First-principles data

Task: estimate the r2SCAN+rVV10 result for a vacuum-separated Hf0.5Zr0.5O2 (001) slab containing 6 cation planes and constructed from the tetragonal structure (space group P42/nmc) (indexing cell 3.6 × 3.6 × 5.2 Å, alternate-plane Hf/Zr order, substitution per face: 2 × (2 F for one O) per 26 Å²) (remark: not checked against measurements; the film left that phase as it relaxed, and what it became depends on the search; the k-mesh can miss a band edge).
Answer: ionization energy averaged over both surfaces 8.61 eV, electron affinity E_vac − EC (avg. of both sides) 3.85 eV and calculated VBM–CBM gap (counting any surface states) 4.75 eV

Task: estimate the DFT-r2SCAN result for regular gallium-oxygen bond near the interface of amorphous HfO2 on amorphous InGa3Zn2O8 (2.2 Å into the amorphous InGa3Zn2O8 from interface 1, total charge 0, reaction: Ga-O + NH3 → Ga-NH2 + H-O) (remark: one path at one site in one model; more than one step, with one saddle converged; not checked against measurements).
Answer: energy of the transition state with respect to the neutral site plus free NH3 1.34 eV

Q: What does LAK on r2SCAN geometries give for an In atom (bonded to 5 O; 2.47 Å from the defect) at an O vacancy (charge +2; the missing O was bonded to 3 In; nearest metals In at 2.3 Å, In at 2.4 Å, In at 2.5 Å, In at 2.8 Å and Ga at 3.7 Å) in amorphous In-Ga oxide (In:Ga = 3:1) (remark: such values missed their lab check, which had only other elements; a learned potential made the glass)?
A: The QCC C_Q for In-115 is 190 MHz.

Task: estimate the harmonic transition-state theory on rev-vdW-DF2 result for RhCl(PF3)2(a) → RhCl(PF3)(a) + PF3(a) on Rh(111) precovered with 5.7 × 10¹⁴ NH/cm² (surface cell area 1.57 nm²) (remark: this method missed its lab check on clean surfaces' barriers; the barrier may be too high, as the path starts above the reactants' lowest state; an earlier saddle may be higher; may be too fast, as any rise to the separated fragments isn't counted).
Answer: log₁₀ of the forward rate constant kf (s⁻¹) at 200 °C 5.2, log₁₀ of the forward rate constant kf (s⁻¹) at 300 °C 6.4, log₁₀ of the forward rate constant kf (s⁻¹) at 400 °C 7.2 and common logarithm of the reaction probability per surface collision from the gas phase at 300 °C, layer blocking not included 0.0

Q: What does r2SCAN ΔSCF on r2SCAN+rVV10 geometries give for an O atom (in C6H15O3Si; bonded to C and Si; accepting an H bond from N; one of 3 alike) of the adsorbed product of the step N-H* + Si(OEt)4 → N-Si(OEt)3* + EtOH on (0001)-oriented β-Si3N4 with surface concentrations of 6.0 × 10¹⁴ NH2/cm² and 6.0 × 10¹⁴ NH/cm² (surface coverage 0.67 nm⁻²) (remark: not checked against measurements; the product may have lower forms)?
A: The binding-energy shift ΔEb of the O 1s photoelectron line from that of O bound to C and Si in gaseous tetraethyl orthosilicate (TEOS) is -1.21 eV, the initial-state part of the O 1s shift (relative to O bonded to C and Si in gaseous Si(OEt)4) is -0.26 eV and the final-state (screening) part of the O 1s shift (relative to O bonded to C and Si in gaseous Si(OEt)4) is -0.95 eV.

Task: estimate the optB88-vdW//rev-vdW-DF2 result for MoI(ads) → Mo(ads) + I(ads) on Si-covered Mo(110) (14.3 Si atoms/nm²) (surface cell area 1.12 nm²) (remark: this method puts whole depositions too far uphill; the surface itself rearranges; an adsorbed state may be short-lived).
Answer: ΔEr (each adsorbed species calculated separately) 0.28 eV

Q: What does r2SCAN+rVV10 give for Br-substituted AlN(0001) (9.0 NH2 replaced per nm², top Al initially 75% NH2-capped and 25% NH3-capped) (1.00 nm² surface cell) (remark: a rebuilt layer, which a real surface needn't reach; the polar slab has an unscreened field)?
A: The ⟨q_Bader⟩ before modification, surface Al sites taking up 1 added Br is 2.50 e, the ⟨q_Bader⟩ after modification, surface Al coordinated by 1 added Br is 2.48 e, the pre-modification average Al–N back-bond distance (bonds that remain unbroken) at surface Al sites that bind 1 added Br is 1.898 Å and the mean bond distance from surface Al carrying 1 added Br to its back-bonded N neighbors, intact bonds, after modification is 1.883 Å.

Task: estimate the r2SCAN-D4//ωB97X-D3(BJ) result for the gas-phase dissociative electron attachment e⁻ + SnEt3Cl → SnEt3⁻ + Cl (remark: not checked against measurements).
Answer: reaction threshold energy from thermochemistry at 0 K 2.67 eV

Q: What does DD-PBE0 give for the N_O defect in a-In-Ga-Zn-O with a cation ratio of In:Ga:Zn = 1:1:4 (at an O site with original bond lengths of 1.87, 1.92 and 1.93 Å (Zn–O) and 2.24 Å (In–O)) (remark: a learned potential made the glass; not checked against measurements, and a related check on crystals missed; a single hole may be bound too weakly; one site in one model)?
A: The effective U of the defect is -0.06 eV.

Task: estimate the B3LYP-D4/C-PCM result for the first intermediate in the aqueous cleavage of the Si-N bond of Si(OSiH3)2(NH2)-NHSiH3 (a cluster model of silicon oxynitride) by F⁻ (3 further explicit waters, etchant at 1 mol/L, associative path; at this point: adduct).
Answer: distance between the central Si and the leaving N 1.737 Å, Si–F distance to the incoming group 1.794 Å and angle between the newly formed bond and the leaving-group bond 89 deg

Q: What does r2SCAN+rVV10 give for one N2 molecule in amorphous Si2N2O network (at rest in the deepest energy well of a single cell, centered 3.21 Å from the closest atom of the undisturbed matrix, with a closest contact of 3.08 Å between N and O) (remark: a learned potential made the glass; for the intact gas, which may also react with the glass)?
A: The harmonic vibrational frequency of the guest's highest mode with the glass atoms frozen is 2490 cm-1, the rigid-host harmonic frequency ω of guest mode 2 (in descending order of frequency) is 140 cm-1, the 3rd highest harmonic normal-mode frequency of the gas species with the glass network fixed is 120 cm-1, the guest harm. vib. freq. (4th highest, glass fixed) is 90 cm-1, the guest harm. vib. freq. (5th highest, glass fixed) is 80 cm-1 and the guest harm. vib. freq. (6th highest, glass fixed) is 60 cm-1.

Task: estimate the DD-RSH-CAM result for interstitial Ni in 2H-WS2 [P63/mmc] (remark: a lower state may be missing; less sure for a partly filled d or f shell; this method missed its lab check).
Answer: E(1+/0) - E_VBM 1.56 eV and E_CBM - E(1+/0) 0.06 eV

Task: estimate the harmonic transition-state theory on optB88-vdW//rev-vdW-DF2 result for the reaction CH3CC* → CH2CC* + H* on Al-terminated Al3Ta(110) (remark: the same calculation in rev-vdW-DF2 missed its lab check on barriers).
Answer: log₁₀ of the forward rate constant kf (s⁻¹) at 200 °C -0.6, log₁₀ of the forward rate constant kf (s⁻¹) at 300 °C 1.7, log₁₀ of the forward rate constant kf (s⁻¹) at 400 °C 3.3 and 300 °C reverse rate constant per site at unit coverages, log10(k/s⁻¹) 5.5

Task: estimate the rev-vdW-DF2//r2SCAN+rVV10 result for the removal of one surface atom as AlF(g) on F-adsorbed Al(110) (θ = 2.2 F/nm², initially adsorbate-free surface) (0.90 nm² surface cell) (remark: not checked against measurements; an upper bound).
Answer: energy required for removal at the least strongly held site found, any ligands being taken from the surface 1.79 eV

Q: What does rev-vdW-DF2 give for N2 adsorbate on TaSi2(10-12), Si-terminated (remark: this method missed its lab check)?
A: The E_ads (negative if bound) is -0.40 eV and the E_f (vs. NH3(g), H2(g)) is 1.29 eV.

Task: estimate the DFT-HSE06 result for the (Si_{C}–H_{i}) defect complex in 4H-SiC [P63mc] (4H polytype, charge 0, spin 1/2, on the hexagonal site of C, about Cs symmetry, nucleus: Si with 1 H at 1.84 Å, 3 C at 1.87 to 1.88 Å and 1 Si at 2.18 Å, 1.84 Å from the atom with the most spin) (remark: this charge is never the stable one; the isotropic part lacks core polarization).
Answer: ²⁹Si principal hyperfine coupling constant (smallest in magnitude) -105 MHz, middle principal silicon-29 HFC value by magnitude -109 MHz and ²⁹Si HF tensor principal value Aii (largest in magnitude) -142 MHz

Q: What does DFT-r2SCAN give for cleavage along a (0001) plane doped with P at Ru sites in Ru [P63/mmc] (3.95 P atoms/nm² (1 per 4 primitive surface cells), charge-neutral supercell, cleaved between atomic layers 2.13 Å apart, P on the relaxed cleavage surface)?
A: The vacuum work function (of the face with P) is 4.59 eV.

Task: estimate the HSE06 ΔSCF on r2SCAN+rVV10 geometries result for a Hf atom (in C3H8HfN; bonded to N, and to 3 O of the surface) of the adsorbed product of the step O-H* + (O)2Hf(NEtMe)2* → (O)3Hf(NEtMe)* + HNEtMe (earlier: Hf(NEtMe)4 binds at O-H and loses NEtMe as HNEtMe, then the grafted group loses NEtMe as HNEtMe to another O-H) on hydroxylated monoclinic HfO2(-111) surface (2.3 terminal OH/nm², 2.3 bridging OH/nm²) (surface coverage 0.76 nm⁻²) (remark: its lab check passed, but had no case like this; the product may have lower forms; less sure for a transition metal in a compound).
Answer: EB(Hf 4f7/2) − EB(substrate Hf 4f7/2) -0.44 eV

Q: What does rev-vdW-DF2 give for SiCl3I adsorbate on NbSi2(10-12), Si-terminated?
A: The nearest surface Nb distance from adsorbate I is 3.03 Å, the maximum Cl-Si bond length within the adsorbate is 2.05 Å and the intra-adsorbate Si–I bond length is 2.54 Å.

Q: What does G0W0 from r2SCAN + r2SCAN+rVV10 relaxation energies give for Sn on W's site in 2H-WSe2 [P63/mmc] (remark: not converged with the cell's size; not checked against measurements)?
A: The E(1-/2-) - E_VBM is 1.13 eV.

Task: estimate the r2SCAN with semicore states result for an O atom (bonded to 2 Ga and 1 Zn at 1.83 to 1.92 Å) in a-InGaZnO (In:Ga:Zn = 1:4:1) (melt-quench model no. 1, without defects) (remark: such values missed their lab check; a learned potential made the glass).
Answer: ¹⁷O quadrupolar coupling constant C_Q 4.86 MHz

Task: estimate the r2SCAN-D4//ωB97X-D3(BJ) result for the gas-phase dissociative electron attachment e⁻ + SiF(NMe2)2 → Si(NMe2)2 + F⁻ (remark: not checked against measurements).
Answer: reaction threshold energy from thermochemistry at 0 K 1.60 eV

Q: What does HSE06-D3(BJ)//r2SCAN+rVV10 give for the reaction [C2H3O2]* + Ru(tmm)(CO)3 → [C2H3O2]Ru(tmm)(CO)2* + CO (Ru(tmm)(CO)3 = tricarbonyl(trimethylenemethane)ruthenium) at a full inhibitor layer of acetic acid (bound by AcOH + OH* → C2H3O2* + H2O; 3.4 per nm²), less one molecule per cell, on OH-terminated amorphous SiO2 (4.1 OH nm⁻²) (1.45 nm² supercell) (remark: not checked against measurements; an unconfirmed saddle; one patch of a glass that a learned potential made; the slab has a lower form)?
A: The ΔETS (vs. separated reactants) is 1.32 eV and the Ea from the adsorbed state is 1.97 eV.

Q: What does DFT-r2SCAN give for an In atom (bonded to 4 O; 2.81 Å from the defect) at interstitial H (charge +1; as a hydroxyl; nearest metals In at 2.6 Å, In at 2.6 Å, In at 2.8 Å, In at 2.8 Å and In at 3.5 Å) in amorphous form of In2O3 (remark: not checked against measurements; a learned potential made the glass; without the cell's charged background, about 0.2 eV higher per unit of positive charge; with the core hole its sign may differ)?
A: The initial-state ΔBE(In 1s) vs. the In mean in the defect-free film is -0.10 eV and the change in the atom's initial-state In 1s binding energy on introducing the defect is 0.15 eV.

Task: estimate the PBEsol + Boltzmann transport with a constant mean free path result for Cr3Si-type V3As (geometry optimized at the r²SCAN level) (remark: the same calculation in r2SCAN missed its lab check).
Answer: ordinary low-field Hall coefficient RH at 295 K (negative for electrons) 4.60 ×10⁻¹⁰ m³/C

Task: estimate the r2SCAN+rVV10 result for an F atom (in CHF2; bonded to C; one of 2 alike) of reacted CF2 (turned into CHF2 (with H from the slab, on Si)) on H/Si(110) (1 ML, one H on each top Si) (surface coverage 0.80 nm⁻²) (remark: other products may be lower).
Answer: internuclear distance of the fluorine-carbon bond 1.38 Å and height relative to the topmost heavy atom of the surface before adsorption 2.4 Å

Q: What does ωB97X-D3(BJ) give for gaseous SiMe(vinyl) (name: methyl(vinyl)silicon)?
A: The shortest center-to-ligand Si-C distance is 1.877 Å, the longest Si(center)–C(ligand) distance is 1.897 Å and the θ(C–Si–C) is 99 deg.

Task: estimate the PBEsol on r2SCAN+rVV10 geometries result for an orthorhombic (Pca2_1) HfO2(111) ferroelectric capacitor with Ru(0001) electrodes at zero bias (6 cation planes thick, hcp Ru strained to fit the film, abrupt single-domain model, polarization counted from cubic fluorite, polarized from bottom to top, with one O vacancy in the outermost layer at the bottom interface, one per 45 Å², neutral cell) (remark: not checked against measurements).
Answer: vacancy formation energy E_f (O2 reference at 0 K, no correction) 3.53 eV

Q: What does DFT-r2SCAN give for Ge (Fd-3m) with Tl on 0.781% of the Ge sites (3.4×10²⁰ cm⁻³) (periodic array of neutral dopants, at the undoped r2SCAN lattice, no spin-orbit coupling, conduction band edge taken at L) (remark: the same calculation in HSE06 missed its lab check)?
A: The blue shift of the absorption edge of the undoped host at the same hole concentration in jellium is 0.425 eV, the hole optical effective mass (undoped host, same hole concentration, jellium background) is 0.267 mₑ and the unscreened Drude plasma frequency of the pure host with equivalent jellium-compensated hole doping is 1.33 eV.

Task: estimate the ωB97M-V/SMD//B3LYP-D4 with no outer waters and a literature proton hydration energy result for the aqueous complexation equilibrium NbO(OH)4(H2O)⁻ + H⁺ + Cl⁻ = NbOCl(OH)3(H2O)⁻ + H2O (remark: not checked against measurements, and ωB97M-V/SMD's mean absolute error on binding constants is 8.1 log units).
Answer: common logarithm of the reaction equilibrium constant at 25 °C 10.1 and standard Gibbs free energy of reaction at 25 °C -57.5 kJ/mol

Q: What does r2SCAN+rVV10 give for one He atom in amorphous TiO2 (at one cell's bottleneck, in a ring of 5 Ti and 5 O atoms, centred 1.73 Å from the nearest atom of the undisturbed glass, closest contact He to O 2.04 Å) (remark: not checked against measurements; a learned potential made the glass)?
A: The energy barrier for permeation from the gas phase to the highest saddle point on the most favourable path through the glass is 1.25 eV, the Ea for diffusion (highest transition state on the easiest route through the glass vs. the most stable site) is 1.12 eV and the ZPVE contribution to the permeation energy barrier is 0.08 eV.

Q: What does LAK on r2SCAN geometries give for a Zn atom (bonded to 4 O; 3.90 Å from the defect) at interstitial H (charge -1; as H on metal; nearest metals Zn at 1.7 Å, Zn at 1.7 Å, In at 2.6 Å, Zn at 2.8 Å and Zn at 3.0 Å) in amorphous indium-zinc oxide (1:3 In:Zn) (remark: such values missed their lab check; a learned potential made the glass; usually not the lowest form at this charge; includes a lasting rearrangement of the glass)?
A: The ⁶⁷Zn quadrupolar coupling constant C_Q is 19.1 MHz.